B3LYP-D4/C-PCM with 12 explicit outer waters run on [Cd(C2H4NO2)(H2O)4]+ in water, octahedral, singlet, ligand bound by 1 amine N and 1 carboxyl O; ligand, in any protonation state: glycinate finished: mean coordination bond length ⟨Cd–N(amine)⟩ = 2.297 Å, average Cd–O(carboxyl) bond length = 2.377 Å, average Cd–O distance to the coordinated water molecules = 2.366 Å, number of solute–H···OH₂ hydrogen bonds to the outer waters = 9, no. of H-bonds accepted from outer H₂O = 6
B3LYP-D4/C-PCM with 12 explicit outer waters run on aqueous [Cd(C2H8N2)(H2O)4]²⁺ ion, octahedral, singlet, ligand bound by 2 amine N; ligand, in any protonation state: ethylenediamine finished: mean coordination bond length ⟨Cd–N(amine)⟩ = 2.342 Å, average Cd–O distance to the coordinated water molecules = 2.389 Å, number of solute–H···OH₂ hydrogen bonds to the outer waters = 10, no. of H-bonds accepted from outer H₂O = 4